Calculated properties

Compound; System; Functional; Remark; Ionization energy (IE) from the bulk VBM to the mean vacuum level of the two faces [eV]
slab model of the orthorhombic Pca21 HfO2 (110) surface (free-standing, 4 cation layers); polar axis [001], no adsorbates; HSE06 on r2SCAN+rVV10 geometries; "this method missed its lab check; the k-mesh can miss a band edge"; 6.94